{"formula": "GaBPSb", "sg": "No. 156", "case": "V_Sb^{0}, vs. pure elements, 36 atoms/cell", "xc": "r2SCAN+rVV10", "E_f [eV]": 4.2}
{"formula": "Pb3MgS2SeTe", "sg": "No. 107", "xc": "PET-OMat-S (machine-learned potential)", "atomic volume [Å³ per atom]": 29}
{"formula": "Cu3Ni3Ti2 (10-10)", "sg": "No. 155", "case": "5.9 Å thick", "xc": "r2SCAN", "surface energy σ [J m-2]": 2.2}
{"formula": "SnCd2GeP2As2", "sg": "No. 5", "xc": "HSE06", "calculated VBM–CBM gap [eV]": 0.9}
{"formula": "NaTi5Se8", "sg": "C2/m", "case": "neutral Ti vacancy (site 3 of 3), 28-atom cell, from the pure elements", "xc": "r2SCAN", "E_f [eV]": 2.3}
{"formula": "FeSr2O3Br", "sg": "No. 129", "case": "isolated sheet, 1-layer slab", "xc": "BEEF-vdW", "remark": "doubtful", "vacuum work function [eV]": 5.3}
{"formula": "Zr3TiSe8", "sg": "R-3m", "case": "sheet, 2 layers", "xc": "rev-vdW-DF2", "DOS within ~0.2 eV of E_F [states/eV per atom]": 0.102}
{"formula": "GeBiSbTe4", "case": "sheet", "xc": "PBEsol", "electron affinity [eV]": 4.2}
{"formula": "Pd3PtTe8", "sg": "No. 12", "case": "Pt_Pd^{0} (site 2 of 2), periodic cell with 36 atoms", "xc": "r2SCAN", "DOS within ~0.4 eV of E_F [states/eV per atom]": 0.419}
{"formula": "NbHf2Ge2", "sg": "No. 127", "xc": "mBEEF", "atomic volume [Å³ per atom]": 18}
{"formula": "CaBiS2Br", "sg": "C2/m", "case": "(100) surface, 13.2 Å film", "xc": "HSE12s", "calculated VBM–CBM gap [eV]": 2.0}
{"formula": "Zn6AuPd2", "sg": "No. 189", "xc": "PBEsol", "DOS within ~0.4 eV of E_F [states/eV per atom]": 0.315}
{"formula": "NiFeB", "sg": "No. 62", "xc": "r2SCAN", "unit cell dimension a [Å]": 5.528, "b [Å]": 3.097, "c-axis lattice parameter [Å]": 6.331}
{"formula": "PdNb2Se6", "sg": "C2/m", "xc": "r2SCAN", "DOS within ~0.4 eV of E_F [states/eV per atom]": 0.181}
{"formula": "Mg4Bi2N", "sg": "I4/mmm", "case": "(100) surface, 4.3 Å film", "xc": "r2SCAN", "remark": "doubtful", "DOS within ~0.2 eV of E_F [states/eV per atom]": 0.321}
{"formula": "SnGe2Si3N8", "sg": "No. 44", "case": "V_Si^{0} (4-fold site), vs. pure elements, 28 atoms/cell", "xc": "PBEsol", "remark": "doubtful: the cell, or its vacuum, may be too small for this result", "E_f [eV]": 8.1}
{"formula": "ZrIr2In", "sg": "I4/mmm", "xc": "r2SCAN+D3(BJ)-ATM", "atomic volume [Å³ per atom]": 17}
{"formula": "ordered Ga0.75Al0.25N", "sg": "No. 25", "case": "O_N (next to 1 Al and 3 Ga), 1 out of 16", "xc": "r2SCAN", "substitution energy [eV]": -0.4}
{"formula": "Mn2KRbF6", "sg": "No. 121", "xc": "PET-OMat-S+D3(BJ) (machine-learned potential)", "remark": "not the ground state", "atomic volume [Å³ per atom]": 15}
{"formula": "SnTi2S2SeTe3", "sg": "No. 1", "xc": "HSE06+D3(BJ)", "calculated VBM–CBM gap [eV]": 0.0}
{"formula": "V5Ir", "sg": "Cmmm", "case": "(100) surface, 8.5 Å film", "xc": "HSE06", "vacuum work function [eV]": 4.9}
{"formula": "LaAu5Ga2Sn", "sg": "P4/mmm", "case": "Zn substituting for Ga, 1 in 8", "xc": "r2SCAN", "substitution energy [eV]": 0.3}
{"formula": "LiNbO3-type zinc metagermanate", "sg": "No. 161", "case": "Nb_Ge, 1 out of 8", "xc": "r2SCAN+rVV10", "calculated widest gap in the density of states around E_F [eV]": 2.736, "calculated E_gap (HOMO-LUMO) [eV]": 0.000}
{"formula": "Sc2SbTe (110)", "sg": "No. 123", "case": "11.6 Å thick", "xc": "PBEsol", "DOS within ~0.2 eV of E_F [states/eV per atom]": 0.543}